Simulation summary

formula & case & method & remark & result \\
\hline
Ne + Ga system (two neutral atoms in free space) & lowest-lying state found, classical elastic scattering, repulsive part of the interaction, Ga initially at rest, vs. Ne lab kinetic energy & scalar-relativistic r2SCAN & not checked against measurements & nuclear stopping cross section (at 129 eV) 121 eV Å²; nuclear stopping cross section (at 387 eV) 214 eV Å²; nuclear stopping cross section (at 1289 eV) 334 eV Å²; nuclear stopping cross section (at 3868 eV) 457 eV Å² \\
Pd + Ag system (two neutral atoms in free space) & lowest-lying state found, classical elastic scattering, repulsive part of the interaction, Ag initially at rest, vs. Pd lab kinetic energy & scalar-relativistic r2SCAN & not checked against measurements & nuclear stopping cross section (at 199 eV) 505 eV Å²; nuclear stopping cross section (at 596 eV) 975 eV Å²; nuclear stopping cross section (at 1987 eV) 1840 eV Å²; nuclear stopping cross section (at 5960 eV) 3060 eV Å² \\
Cr + Se system (two neutral atoms in free space) & lowest-lying state found, classical elastic scattering, repulsive part of the interaction, Se initially at rest, vs. Cr lab kinetic energy & scalar-relativistic r2SCAN & not checked against measurements & nuclear stopping cross section (at 166 eV) 303 eV Å²; nuclear stopping cross section (at 498 eV) 560 eV Å²; nuclear stopping cross section (at 1658 eV) 957 eV Å²; nuclear stopping cross section (at 4975 eV) 1430 eV Å² \\
an isolated pair of neutral Pd and Xe atoms & lowest electronic state found, classical scattering by the repulsive part of the potential, Pd striking Xe at rest, by laboratory energy & scalar-relativistic r2SCAN & not checked against measurements & nuclear stopping cross section (at 181 eV) 480 eV Å²; nuclear stopping cross section (at 543 eV) 954 eV Å²; nuclear stopping cross section (at 1811 eV) 1810 eV Å²; nuclear stopping cross section (at 5432 eV) 2940 eV Å² \\
Al + Si system (two neutral atoms in free space) & lowest-lying state found, classical elastic scattering, repulsive part of the interaction, Al initially at rest, vs. Si lab kinetic energy & scalar-relativistic r2SCAN & not checked against measurements & nuclear stopping cross section (at 204 eV) 271 eV Å²; nuclear stopping cross section (at 612 eV) 433 eV Å²; nuclear stopping cross section (at 2041 eV) 657 eV Å²; nuclear stopping cross section (at 6123 eV) 774 eV Å² \\
an isolated pair of neutral Mg and Ru atoms & lowest electronic state found, classical scattering by the repulsive part of the potential, Ru striking Mg at rest, by laboratory energy & scalar-relativistic r2SCAN & not checked against measurements & nuclear stopping cross section (at 516 eV) 569 eV Å²; nuclear stopping cross section (at 1548 eV) 1010 eV Å²; nuclear stopping cross section (at 5158 eV) 1650 eV Å²; nuclear stopping cross section (at 15475 eV) 2360 eV Å² \\
an isolated pair of neutral As and Cd atoms & lowest electronic state found, classical scattering by the repulsive part of the potential, Cd striking As at rest, by laboratory energy & scalar-relativistic r2SCAN & not checked against measurements & nuclear stopping cross section (at 250 eV) 544 eV Å²; nuclear stopping cross section (at 750 eV) 1060 eV Å²; nuclear stopping cross section (at 2500 eV) 1950 eV Å²; nuclear stopping cross section (at 7501 eV) 3070 eV Å² \\
N + Ca system (two neutral atoms in free space) & lowest-lying state found, classical elastic scattering, repulsive part of the interaction, Ca initially at rest, vs. N lab kinetic energy & scalar-relativistic r2SCAN & not checked against measurements & nuclear stopping cross section (at 135 eV) 104 eV Å² \\
O + Ca system (two neutral atoms in free space) & lowest-lying state found, classical elastic scattering, repulsive part of the interaction, Ca initially at rest, vs. O lab kinetic energy & scalar-relativistic r2SCAN & not checked against measurements & nuclear stopping cross section (at 140 eV) 117 eV Å²; nuclear stopping cross section (at 420 eV) 209 eV Å²; nuclear stopping cross section (at 1399 eV) 319 eV Å²; nuclear stopping cross section (at 4198 eV) 381 eV Å² \\
Li + Lu system (two neutral atoms in free space) & lowest-lying state found, classical elastic scattering, repulsive part of the interaction, Lu initially at rest, vs. Li lab kinetic energy & scalar-relativistic r2SCAN & not checked against measurements & nuclear stopping cross section (at 104 eV) 16.2 eV Å²; nuclear stopping cross section (at 312 eV) 25.5 eV Å²; nuclear stopping cross section (at 1040 eV) 38.3 eV Å²; nuclear stopping cross section (at 3119 eV) 48.7 eV Å² \\
Fe + Zr system (two neutral atoms in free space) & lowest-lying state found, classical elastic scattering, repulsive part of the interaction, Zr initially at rest, vs. Fe lab kinetic energy & scalar-relativistic r2SCAN & not checked against measurements & nuclear stopping cross section (at 161 eV) 266 eV Å²; nuclear stopping cross section (at 484 eV) 526 eV Å²; nuclear stopping cross section (at 1612 eV) 1020 eV Å²; nuclear stopping cross section (at 4837 eV) 1590 eV Å² \\
N + Nb system (two neutral atoms in free space) & lowest-lying state found, classical elastic scattering, repulsive part of the interaction, N initially at rest, vs. Nb lab kinetic energy & scalar-relativistic r2SCAN & not checked against measurements & nuclear stopping cross section (at 763 eV) 427 eV Å²; nuclear stopping cross section (at 2290 eV) 794 eV Å²; nuclear stopping cross section (at 7633 eV) 1280 eV Å²; nuclear stopping cross section (at 22899 eV) 1700 eV Å² \\
Tc + Bi system (two neutral atoms in free space) & lowest-lying state found, classical elastic scattering, repulsive part of the interaction, Tc initially at rest, vs. Bi lab kinetic energy & scalar-relativistic r2SCAN & not checked against measurements & nuclear stopping cross section (at 313 eV) 796 eV Å²; nuclear stopping cross section (at 940 eV) 1530 eV Å²; nuclear stopping cross section (at 3134 eV) 2910 eV Å²; nuclear stopping cross section (at 9403 eV) 4880 eV Å² \\
H + Br system (two neutral atoms in free space) & lowest-lying state found, classical elastic scattering, repulsive part of the interaction, H initially at rest, vs. Br lab kinetic energy & scalar-relativistic r2SCAN & not checked against measurements & nuclear stopping cross section (at 8027 eV) 182 eV Å²; nuclear stopping cross section (at 24081 eV) 240 eV Å²; nuclear stopping cross section (at 80270 eV) 278 eV Å²; nuclear stopping cross section (at 240810 eV) 267 eV Å² \\
N + Ti system (two neutral atoms in free space) & lowest-lying state found, classical elastic scattering, repulsive part of the interaction, N initially at rest, vs. Ti lab kinetic energy & scalar-relativistic r2SCAN & not checked against measurements & nuclear stopping cross section (at 442 eV) 299 eV Å²; nuclear stopping cross section (at 1325 eV) 534 eV Å²; nuclear stopping cross section (at 4417 eV) 814 eV Å²; nuclear stopping cross section (at 13252 eV) 979 eV Å² \\
Sb + Lu system (two neutral atoms in free space) & lowest-lying state found, classical elastic scattering, repulsive part of the interaction, Lu initially at rest, vs. Sb lab kinetic energy & scalar-relativistic r2SCAN & not checked against measurements & nuclear stopping cross section (at 170 eV) 458 eV Å²; nuclear stopping cross section (at 509 eV) 878 eV Å²; nuclear stopping cross section (at 1696 eV) 1670 eV Å²; nuclear stopping cross section (at 5088 eV) 2820 eV Å² \\
an isolated pair of neutral Li and Pt atoms & lowest electronic state found, classical scattering by the repulsive part of the potential, Li striking Pt at rest, by laboratory energy & scalar-relativistic r2SCAN & not checked against measurements & nuclear stopping cross section (at 104 eV) 14.3 eV Å²; nuclear stopping cross section (at 311 eV) 23.9 eV Å²; nuclear stopping cross section (at 1036 eV) 36.6 eV Å²; nuclear stopping cross section (at 3107 eV) 46.7 eV Å² \\
Si + Ge system (two neutral atoms in free space) & lowest-lying state found, classical elastic scattering, repulsive part of the interaction, Ge initially at rest, vs. Si lab kinetic energy & scalar-relativistic r2SCAN & not checked against measurements & nuclear stopping cross section (at 139 eV) 174 eV Å²; nuclear stopping cross section (at 416 eV) 306 eV Å²; nuclear stopping cross section (at 1387 eV) 524 eV Å²; nuclear stopping cross section (at 4160 eV) 730 eV Å² \\
Xe + Ta system (two neutral atoms in free space) & lowest-lying state found, classical elastic scattering, repulsive part of the interaction, Ta initially at rest, vs. Xe lab kinetic energy & scalar-relativistic r2SCAN & not checked against measurements & nuclear stopping cross section (at 173 eV) 505 eV Å²; nuclear stopping cross section (at 518 eV) 957 eV Å²; nuclear stopping cross section (at 1726 eV) 1790 eV Å²; nuclear stopping cross section (at 5177 eV) 3020 eV Å² \\
an isolated pair of neutral Y and Pd atoms & lowest electronic state found, classical scattering by the repulsive part of the potential, Y striking Pd at rest, by laboratory energy & scalar-relativistic r2SCAN & not checked against measurements & nuclear stopping cross section (at 184 eV) 417 eV Å²; nuclear stopping cross section (at 551 eV) 827 eV Å²; nuclear stopping cross section (at 1835 eV) 1600 eV Å²; nuclear stopping cross section (at 5506 eV) 2530 eV Å² \\
S + Hg system (two neutral atoms in free space) & lowest-lying state found, classical elastic scattering, repulsive part of the interaction, S initially at rest, vs. Hg lab kinetic energy & scalar-relativistic r2SCAN & not checked against measurements & nuclear stopping cross section (at 726 eV) 725 eV Å²; nuclear stopping cross section (at 2177 eV) 1370 eV Å²; nuclear stopping cross section (at 7257 eV) 2490 eV Å²; nuclear stopping cross section (at 21770 eV) 3790 eV Å² \\
Se + Lu system (two neutral atoms in free space) & lowest-lying state found, classical elastic scattering, repulsive part of the interaction, Se initially at rest, vs. Lu lab kinetic energy & scalar-relativistic r2SCAN & not checked against measurements & nuclear stopping cross section (at 322 eV) 654 eV Å²; nuclear stopping cross section (at 965 eV) 1250 eV Å²; nuclear stopping cross section (at 3216 eV) 2340 eV Å²; nuclear stopping cross section (at 9647 eV) 3930 eV Å² \\
Cr + Ta system (two neutral atoms in free space) & lowest-lying state found, classical elastic scattering, repulsive part of the interaction, Cr initially at rest, vs. Ta lab kinetic energy & scalar-relativistic r2SCAN & not checked against measurements & nuclear stopping cross section (at 448 eV) 589 eV Å²; nuclear stopping cross section (at 1344 eV) 1180 eV Å²; nuclear stopping cross section (at 4480 eV) 2320 eV Å²; nuclear stopping cross section (at 13440 eV) 3810 eV Å² \\
He + Cd system (two neutral atoms in free space) & lowest-lying state found, classical elastic scattering, repulsive part of the interaction, He initially at rest, vs. Cd lab kinetic energy & scalar-relativistic r2SCAN & not checked against measurements & nuclear stopping cross section (at 2909 eV) 325 eV Å²; nuclear stopping cross section (at 8726 eV) 482 eV Å²; nuclear stopping cross section (at 29085 eV) 670 eV Å²; nuclear stopping cross section (at 87256 eV) 735 eV Å² \\
Xe + Os system (two neutral atoms in free space) & lowest-lying state found, classical elastic scattering, repulsive part of the interaction, Os initially at rest, vs. Xe lab kinetic energy & scalar-relativistic r2SCAN & not checked against measurements & nuclear stopping cross section (at 169 eV) 475 eV Å²; nuclear stopping cross section (at 507 eV) 937 eV Å²; nuclear stopping cross section (at 1690 eV) 1800 eV Å²; nuclear stopping cross section (at 5071 eV) 3040 eV Å² \\
Sn + Tl system (two neutral atoms in free space) & lowest-lying state found, classical elastic scattering, repulsive part of the interaction, Sn initially at rest, vs. Tl lab kinetic energy & scalar-relativistic r2SCAN & not checked against measurements & nuclear stopping cross section (at 272 eV) 743 eV Å²; nuclear stopping cross section (at 817 eV) 1480 eV Å²; nuclear stopping cross section (at 2722 eV) 2860 eV Å²; nuclear stopping cross section (at 8165 eV) 4820 eV Å² \\
Y + Bi system (two neutral atoms in free space) & lowest-lying state found, classical elastic scattering, repulsive part of the interaction, Bi initially at rest, vs. Y lab kinetic energy & scalar-relativistic r2SCAN & not checked against measurements & nuclear stopping cross section (at 143 eV) 356 eV Å²; nuclear stopping cross section (at 428 eV) 667 eV Å²; nuclear stopping cross section (at 1425 eV) 1250 eV Å²; nuclear stopping cross section (at 4276 eV) 2050 eV Å² \\
Re + Au system (two neutral atoms in free space) & lowest-lying state found, classical elastic scattering, repulsive part of the interaction, Au initially at rest, vs. Re lab kinetic energy & scalar-relativistic r2SCAN & not checked against measurements & nuclear stopping cross section (at 195 eV) 537 eV Å²; nuclear stopping cross section (at 584 eV) 1080 eV Å²; nuclear stopping cross section (at 1945 eV) 2180 eV Å²; nuclear stopping cross section (at 5836 eV) 3840 eV Å² \\
an isolated pair of neutral H and Ru atoms & lowest electronic state found, classical scattering by the repulsive part of the potential, H striking Ru at rest, by laboratory energy & scalar-relativistic r2SCAN & not checked against measurements & nuclear stopping cross section (at 101 eV) 2.07 eV Å²; nuclear stopping cross section (at 303 eV) 3.04 eV Å²; nuclear stopping cross section (at 1010 eV) 3.54 eV Å²; nuclear stopping cross section (at 3030 eV) 3.36 eV Å² \\
Na + Cl system (two neutral atoms in free space) & lowest-lying state found, classical elastic scattering, repulsive part of the interaction, Cl initially at rest, vs. Na lab kinetic energy & scalar-relativistic r2SCAN & not checked against measurements & nuclear stopping cross section (at 165 eV) 204 eV Å²; nuclear stopping cross section (at 495 eV) 328 eV Å²; nuclear stopping cross section (at 1649 eV) 509 eV Å²; nuclear stopping cross section (at 4946 eV) 606 eV Å² \\
Cu + Lu system (two neutral atoms in free space) & lowest-lying state found, classical elastic scattering, repulsive part of the interaction, Cu initially at rest, vs. Lu lab kinetic energy & scalar-relativistic r2SCAN & not checked against measurements & nuclear stopping cross section (at 375 eV) 596 eV Å²; nuclear stopping cross section (at 1126 eV) 1170 eV Å²; nuclear stopping cross section (at 3753 eV) 2280 eV Å²; nuclear stopping cross section (at 11260 eV) 3850 eV Å² \\
V + Pt system (two neutral atoms in free space) & lowest-lying state found, classical elastic scattering, repulsive part of the interaction, V initially at rest, vs. Pt lab kinetic energy & scalar-relativistic r2SCAN & not checked against measurements & nuclear stopping cross section (at 483 eV) 651 eV Å²; nuclear stopping cross section (at 1449 eV) 1280 eV Å²; nuclear stopping cross section (at 4830 eV) 2470 eV Å²; nuclear stopping cross section (at 14489 eV) 4030 eV Å² \\